- hydrogen-covered silicon (001)-2×1 surface containing rebonded SB steps, reaction SnH4(g) + H* → SnH3* + H2(g) (exchange with a surface group; the two bonds swap partners) at a surface Si atom that is rebonded to a step, surface supercell of 4.73 nm²: transition-state theory on HSE06-D3(BJ)//r2SCAN+rVV10 with a ωB97M-V cluster correction (remark: not checked against measurements; a lower path may exist) log10(rate/s⁻¹) per free site from the gas at 1 Torr, 400 °C -13.7, log10(rate/s⁻¹) per free site from the gas at 1 Torr, 600 °C -9.7, log10(rate/s⁻¹) per free site from the gas at 1 Torr, 800 °C -7.1, log10(rate/s⁻¹) per free site from the gas at 1 Torr, 1000 °C -5.3, log₁₀ of the first-order rate constant for reaction from the adsorbed state, in s⁻¹, at 400 °C -6.6, log₁₀ of the first-order rate constant for reaction from the adsorbed state, in s⁻¹, at 600 °C -2.2
- amorphous Ga-Zn oxide (Ga:Zn = 1:2), O atom (neighbours Ga at 1.84 Å (which has 3 O), Zn at 1.88 Å (4 O), Zn at 1.88 Å (4 O); 3.22 Å from the defect) at an O vacancy holding one H (charge 0; as H on metal; the missing O was bonded to 3 Ga; nearest metals Ga at 1.7 Å, Ga at 1.9 Å, Ga at 2.1 Å, Zn at 2.6 Å and Zn at 3.4 Å): LAK on r2SCAN geometries (remark: a learned potential made the glass; it may ionize in a larger cell; this form is never the stable one in HSE06) integrated s spin density within the atom's PAW sphere 0.006 electrons, spin-up minus spin-down p occupancy of the atom's PAW sphere 0.058 electrons
- a-Al2O3 slab with 7.2 surface OH per nm², reaction [C6H6N]* + Mo(C6H6)2 → [C6H6N]Mo(C6H6)* + C6H6 at a full inhibitor layer of aniline (bound by aniline + OH* → C6H6N* + H2O; 4.5 per nm²), supercell area of 1.11 nm²: r2SCAN+rVV10 (remark: not checked against measurements; a higher saddle may lie on the way; from a constrained structure, not a true saddle; one patch of a glass that a learned potential made; the slab has a lower form) activation barrier from the adsorbed state 5.45 eV
- reduced-density amorphous InGaZnO4 (ρ = 5.24 g cm⁻³), Zn atom (bonded to 4 O; 2.80 Å from the defect) at interstitial H (charge +1; as a hydroxyl; nearest metals Zn at 2.4 Å, In at 2.6 Å, Zn at 2.6 Å, Zn at 2.8 Å and In at 2.9 Å): LAK on r2SCAN geometries (remark: such values missed their lab check; a learned potential made the glass) ⁶⁷Zn quadrupolar coupling constant C_Q -22.5 MHz
- bare Si(100), with buckled dimers (p(2×2)) versus amorphous Si2N2O with 1.7 NH2, 3.4 OH and 3.4 NH per nm², initial uptake of SiH4 with no inhibitor, precursor partial pressure 10 Pa: transition-state theory on rev-vdW-DF2//r2SCAN+rVV10 (no better than guessing on published processes) (remark: this method missed its lab check on sticking probabilities; first steps on ideal surfaces, not a film's selectivity; one patch of a glass that a learned potential made; the slab has a lower form; this approach missed its lab check on selectivity) log10[r_uptake(bare Si)/r_uptake(Si2N2O)] at 400 °C 8.3, log10[r_uptake(bare Si)/r_uptake(Si2N2O)] at 500 °C 6.9
- thermally activated atomic layer deposition of CoSi2 on the Si termination of CoSi2(111) by alternating exposure to Co(N,N,N',N'-tetramethylethylenediamine)Cl2 and then SiH2I2, doses: 10 Pa for 2 s then 100 Pa for 10 s, with 5 s purges, tmeda: tetramethylethylenediamine: a mean-field microkinetic model on optB88-vdW//rev-vdW-DF2 (worse than guessing on published processes) (remark: this model missed its lab check; growth from the precursor alone may be false; the precursor already loosens a ligand as it lands; the model has no sink for the precursor's carbon, so any that stays limits growth; some by-products' volatility is assumed; saturation is unsure, as dense layers rebuild the surface; no growth of CoSi2; that may be false, as this functional puts deposition too far uphill; not yet steady) net Co deposition per ALD cycle at 200 °C 0.0095 atoms/nm², net Si deposition per ALD cycle at 200 °C 0.0076 atoms/nm², net Co deposition per ALD cycle at 300 °C 0.045 atoms/nm², net Si deposition per ALD cycle at 300 °C 0.018 atoms/nm²
- dissociation of adsorbed H2 into 2 adsorbed H atoms on Rh(211) at a H precoverage of 15.0 nm⁻², A = 1.07 nm²: optB88-vdW//rev-vdW-DF2 (remark: not checked against measurements; a pose with a barely broken bond is lower; an adsorbed state may be short-lived; only a state on top of the layer, and a chemisorbed one may have been missed; it may split as it lands) ΔE_rxn (species adsorbed separately) -0.50 eV
- α-quartz SiO2 in No. 154, Cr in an interstitial position, ground-state configuration along the migration path: PBEsol (remark: a rival form or path lies close; not checked against measurements) relaxation volume in charge state 0 25.5 Å³